Simulation summary

hydrogenated amorphous silicon (a-Si:H) containing 10% hydrogen (H<sub>12</sub>Si<sub>108</sub> supercell), reaction Si-H + CH3OH → Si-OCH3 + H2 of one molecule with one Si-H bond, one typical site, bond length 1.5 Å, first shell of attacked Si: H 1.50 Å, Si 2.33 Å, Si 2.35 Å, Si 2.48 Å, first shell of leaving H: 1 Si by r²SCAN on r²SCAN+rVV10 geometries (remark: barely checked against measurements; a learned potential made the glass; other bonds change too; some cells of the glass have a lower form; probably about 0.2 eV too low, to judge by coupled cluster on molecules; the highest of 2 saddles) => TS energy (relative to the isolated molecule and bare glass) 2.56 eV
fluorosilicate glass (SiOF) with 7% F (modelled as Si36F8O68), reaction Si-O + HBr → Si-Br + H-O of one molecule with one Si-O bond, at one 1.62 Å bond picked for a low transition state, with the attacked Si bonded to 1 F and 3 O, and the leaving O to 2 Si at an angle of 122° to the bond by r²SCAN+rVV10 (remark: the glass is a bond-switching model; rough, as the saddle's unstable mode wasn't resolved; the attacked bond doesn't fully break) => zero-point energy (ZPE) contribution to the transition state energy, referenced to the isolated molecule and the empty glass 0.06 eV
cubic Zn<sub>3</sub>MgSe<sub>4</sub> (P-43m, cubic), Sn at the Se position, chemically ordered alloy by r2SCAN meta-GGA (remark: this charge state isn't settled) => nearest-neighbour distance d<sub>NN</sub> of Sn (neighbour: Se), charge +4 2.71 Å, off-center displacement of Sn (charge state +4) 1.71 Å, nearest-neighbour distance d<sub>NN</sub> of Sn (neighbour: Se), charge +3 2.84 Å, off-center displacement of Sn (charge state +3) 1.38 Å, nearest-neighbour distance d<sub>NN</sub> of Sn (neighbour: Zn), charge +2 2.63 Å, off-center displacement of Sn (charge state +2) 1.04 Å
gaseous SeMe(OSiMe3), name: methyl(trimethylsiloxo)selenium by ωB97X-D3(BJ) => centre-to-ligand Se–C distance 1.924 Å, Se–O distance 1.793 Å, angle between the Se–C and Se–O bonds 97 degrees
gaseous Al(CNtBu)(tBu)3, from the crystal with space group P21/c, 8 formula units per primitive cell by rev-vdW-DF2 => permanent dipole moment 8.00 D, Al-C bond length (avg.) 2.051 Å
Al3Sc (Pm-3m), randomly placed Ni atoms on Al sites, 12.0 per 100 lattice sites, or 16% of the Al sites by LDA on PBEsol geometries => N(E<sub>F</sub>) 0.47 states/(eV atom)
(Sc, W)-codoped t-ZrO<sub>2</sub> (P42/nmc) with dopants on 6.25% and 3.12% of cation sites, respectively, σ = 0, single SQS configuration, Zr<sub>29</sub>Sc<sub>2</sub>WO<sub>64</sub> by r²SCAN+rVV10 (remark: not checked against measurements) => theoretical VBM–CBM gap (counting any defect levels) 3.3 eV
non-crystalline In–Ga–Zn oxide with [In]:[Ga]:[Zn] = 1:4:1, Zn atom (bonded to 4 O; 3.65 Å from the defect) at an O vacancy with one H 3.1 Å away (charge -1; as H on metal; the missing O was bonded to 3 Ga; the metals nearest to the vacant site are Ga at 1.6 Å, Ga at 2.3 Å, Ga at 2.6 Å, Ga at 3.0 Å and Zn at 3.2 Å) by LAK on r²SCAN geometries (remark: such values missed their lab check; a learned potential made the glass; it may ionize in a larger cell; metals trap two of the electrons, and in HSE06 such forms are almost never as stable as charge +1; includes a lasting rearrangement of the glass) => ⁶⁷Zn quadrupolar coupling constant C_Q -10.9 MHz
hexagonal vanadium aluminum carbide (P6<sub>3</sub>/mmc, hexagonal), vacancy-mediated migration of Mg, substitutional on the Al site, paired with V_Al by r2SCAN meta-GGA (remark: this method missed its lab check) => activation energy of diffusion at a fixed vacancy concentration 0.96 eV
β-Si<sub>3</sub>N<sub>4</sub>(0001) (NH<sub>2</sub>: 6.0 nm⁻², NH: 6.0 nm⁻²), etch step (*N)2(*NH)SiF + HF(g) → (*N)2SiF2···*NH2 (HF adding across the Si-N back bond (to *NH); biaxially strained by -4%), A<sub>cell</sub> = 1.38 nm² by HSE06-D3(BJ)//r²SCAN+rVV10 with a ωB97M-V cluster correction (remark: r2SCAN+rVV10 missed its lab check on barriers; a lower path may exist) => ΔE‡ relative to the adsorbed reactants 1.87 eV
ferroelectric orthorhombic hafnia, Ti at the Hf position paired with Zr at the Hf position, defect charge -1, electron spin 1/2, point symmetry ~C1 by PBEsol on HSE06 geometries (remark: the electron may be partly the host's own) => total net spin on hafnium atoms 0.04 electrons, total net spin on oxygen atoms 0.10 electrons, total net spin on titanium atoms 0.84 electrons, total net spin on zirconium atoms 0.02 electrons
freestanding (001)-oriented ZrO<sub>2</sub> thin film 2 cation layers thick, cut from the ferroelectric orthorhombic Pca2_1 phase, polar axis along c, 2 H<sub>2</sub>O adsorbed on each surface per 27 Å² cell by r²SCAN+rVV10 (remark: not checked against measurements; it may have no barrier to the lower form; only metastable) => polar displacement at the film center normalized to the bulk value (along the bulk polar direction) 28 %, magnitude of the cation off-centring relative to the anions, parallel to the surface, at the centre of the film 0.057 Å, mid-slab polar offset of cations from anions in the direction of the positive surface 0.082 Å
germanium, substitutional Sn atom paired with Li at an interstitial site, at the measured lattice, charge +1, C2v symmetry, local vibrational mode: the 2nd highest of 3 by HSE06 hybrid DFT => harmonic vibrational frequency (64-site supercell, single k-point) 370 cm^-1
HfO<sub>2</sub>/SiO<sub>2</sub> bilayer on (001) silicon, O atom (bonded to 1 Si at 1.69 Å and 2 Hf at 2.08 to 2.31 Å; 2.5 Å from the defect's centre; 0.2 Å into the amorphous SiO2 from the SiO2/HfO2 interface nearest the channel's upper face) at an O vacancy (charge 0; 2.1 Å into the amorphous SiO2 from the SiO2/HfO2 interface nearest the channel's upper face) in a stack by PBEsol ΔSCF on HSE06 geometries (remark: atoms' shifts narrowly missed their lab check; one small model of the interface) => O 1s binding energy shift with respect to the average peak position within the amorphous SiO<sub>2</sub> on top of the channel without the defect -0.51 eV, initial-state part of the O 1s CLS referenced to the defect-free amorphous SiO<sub>2</sub> mean line on the channel's upper face 0.33 eV, final-state (screening) part of the O 1s shift relative to the mean line inside the amorphous SiO<sub>2</sub> on the channel's upper face without the defect -0.84 eV
cyclo[C(CH<sub>3</sub>)(SiCl<sub>3</sub>)CHCHCHCH] on Sc/Si-terminated (010)-oriented ScSi (axes chosen so that c < a < b) by optB88-vdW//rev-vdW-DF2 (remark: the same calculation in rev-vdW-DF2 missed its lab check on binding energies; some starts fell apart, so it may be short-lived) => harmonic free energy of adsorption at 10 Pa and 200 °C -0.22 eV, harmonic free energy of adsorption at 10 Pa and 300 °C 0.07 eV, harmonic free energy of adsorption at 10 Pa and 400 °C 0.37 eV
the gas-phase ion-pair formation e⁻ + Sc(allyl)3 → Sc(allyl)2⁺ + allyl⁻ + e⁻ by B2GP-PLYP-D3(BJ)//ωB97X-D3(BJ) (remark: not checked against measurements) => thermodynamic threshold (T = 0 K) 7.87 eV
near-surface diffusion of atomic N into the W(110) slab, most weakly bound N adatom at a coverage of 10.5 atoms/nm² (6 per cell), the rest remaining adsorbed, from its most stable surface site to its most stable subsurface site within 2.15 Å of the surface by r²SCAN+rVV10 on rescaled rev-vdW-DF2 geometries (remark: not checked against measurements; the saddle leads to a state with another adatom moved) => energy barrier for the entire pathway, neglecting zero-point vibrational energy 1.95 eV
bare Pt(111), ordered monolayer of the phosphonic acid C11H25O4P (R-PO(OH)2 → RPO3H* + ½ H2, R = 11-hydroxyundecyl), 5 molecules per nm², 1 per cell by rev-vdW-DF2 (remark: this kind of calculation missed its lab check; includes a rearrangement of the surface) => monolayer thickness d between the uppermost atoms of the uncoated substrate and of the molecules, neglecting H 15.8 Å
clean (001) face of TiSi<sub>2</sub> in the C54 structure, surface Ti atom (bonded to 8 Si, and to Cl of the adsorbate; 0.1 Å above the adsorbate-free surface's top heavy atom; one of 3 alike) beside reacted GaCl3 (split into Ga (on Si) and 3 × Cl (on Ti)), coverage 0.64 × 10¹⁴ cm⁻² by PBEsol ΔSCF on r²SCAN+rVV10 geometries (remark: its lab check passed, but had no case like this; the thin slab distorts; the surface is metastable, as it has a lower form; its calibration, in a metal, may not carry over; other products may be lower) => Ti 2p3/2 core-level binding energy relative to E<sub>F</sub> (calibrated against one experimental peak) 454.15 eV
hexagonal tantalum diboride (P6/mmm, hexagonal), Pd at the B position by r2SCAN meta-GGA (remark: not checked against measurements; the ideal crystal is unstable in this method) => defect formation energy of dissolved Pd, chemical potentials fixed by bulk Pd and bulk B 1.93 eV
one Zn atom filling a single Zr vacancy 4.3 Å beneath the Si-terminated (021) facet of ZrSi<sub>2</sub>, lattice constants c < a < b by rev-vdW-DF2 (remark: not fully relaxed) => height of Zn relative to the top atomic plane of the clean surface -4.09 Å, Zn displacement from the ideal lattice site 0.60 Å, nearest Zn–Si separation 2.44 Å, net charge on zinc (Bader partitioning) 0.26 e, maximal displacement magnitude among host atoms 0.20 Å
C (Fd-3m), interstitial Cu, neutral, 1 unpaired electron by r2SCAN meta-GGA (remark: rough, as its electronic state depends on the k-points) => Cu–C interatomic distance (2 closest C neighbours) 1.69 Å, distance from Cu to each of its 3rd to 4th closest C neighbors 1.76 Å, interatomic distance r(Cu–C) to the 5th closest C atom 1.85 Å, interatomic distance r(Cu–C) to the 6th closest C atom 1.86 Å
shorted capacitor with a tetragonal BaTiO<sub>3</sub> (001) ferroelectric layer (P4mm) on SrRuO<sub>3</sub>(001) with SrO termination and under Ir(001), 17 cation planes, TiO<sub>2</sub>-terminated, cubic perovskite SrRuO<sub>3</sub> and fcc Ir electrodes strained to the film, abrupt single-domain model, P down, away from the top interface by r²SCAN+rVV10 (remark: not checked against measurements; a band edge is near the Fermi level in r2SCAN+rVV10, so carriers may spill into the film) => film-center-to-bulk ratio of out-of-plane polarization 91 %
HfZrO4 (Pc), La on Hf's site next to Y on Zr's site, polar orthorhombic phase, Hf and Zr in alternate (001) planes, charge -1, spin 1/2, about C1 symmetry, nucleus: Zr with 7 O at 2.04 to 2.22 Å, 3.19 Å from the atom with the most spin by DD-PBE0 on HSE06 geometries (remark: this charge is never the stable one; the defect's images may have set the spin's place; the isotropic part is numerically unsure by about 3 MHz; the isotropic part lacks core polarization) => ⁹¹Zr isotropic hyperfine coupling constant 4.96 MHz